Computed values

crystal & space group & case & method & remark & result & experiment \\
\hline
SbAsS$_3$ & #62 & - & QSGW with the vertex & - & fundamental gap from vertex-corrected quasiparticle self-consistent GW 2.07 eV; E$_g$^dir (QSGW + vertex) 2.19 eV & SbAsS3 (amorphous): optical gap = 1.93 eV (film, 298 K, indirect allowed Tauc fit, as-prepared, optical transmission) \\
WSn$_3$O$_6$ & #15 & phosphorus interstitial & the study of a defect (r2SCAN+rVV10, against HSE06's band edges) & - & E$_{form}$ (mid-gap Fermi level, growth conditions favoring the defect) 2.45 eV; interstitial formation energy at mid-gap (elemental reference) 0.95 eV & - \\
Pt$_{12}$Tb$_2$Si$_7$ & #147 & - & DFT (r2SCAN) & - & density 14.26 g cm⁻³; E$_{hull}$ (compound itself excluded from the hull) 7 meV/atom; density of states at the Fermi level 0.23 per eV per atom & - \\
ordered Mg$_{0.25}$Zn$_{0.75}$Te & #121 & neutral vacant zinc site & r2SCAN+rVV10 & - & vacancy-induced change in total magnetic moment 0.00 μB & - \\
12R-Rb2LiFeF6 & R-3m & - & r2SCAN+U & the magnetic order is undecided & total magnetic moment per atom 0.00 μB/atom & - \\
HfZnN$_2$ & #156 & phosphorus interstitial & the study of a defect (r2SCAN, against HSE06's band edges) & - & E$_{form}$ (mid-gap Fermi level, growth conditions favoring the defect) 5.12 eV; interstitial formation energy at mid-gap (elemental reference) 3.31 eV & - \\
Sn$_2$Sc$_4$N & #139 & - & DFT (r2SCAN) & the magnetic order is undecided & maximum local magnetic moment 0.09 μB; volume magnetization μ$_{0M}$ 0.05 T; modulus of the electron spin polarization P(E$_F$) 40 %; energy advantage of parallel spin alignment over the best alternative arrangement 0.0 meV per magnetic atom & - \\
V$_3$SiN & #63 & - & DFT (r2SCAN) & - & volume 11.2 A^3/atom & - \\